HI(ads) → H(ads) + I(ads) on Rh(111) at 7.0 nm⁻² Cl precoverage, supercell area of 1.01 nm² by harmonic transition-state theory on RPBE//rev-vdW-DF2 => log10 of the backward rate constant in site⁻¹ s⁻¹ at 300 °C and unit coverages 4.6
CH₃CH₂I* → CH₃CHI* + H* on Ir(111) precovered with 7.8 CO/nm², supercell area of 1.03 nm² by harmonic transition-state theory on rev-vdW-DF2 (remark: this method missed its lab check on clean surfaces' barriers; the layer rearranges into a higher form than its reference, and a lower one may exist; an adsorbed state may be short-lived; the barrier may be too high, as the path starts above the reactants' lowest state) => log10 of the backward rate constant in site⁻¹ s⁻¹ at 300 °C and unit coverages 3.6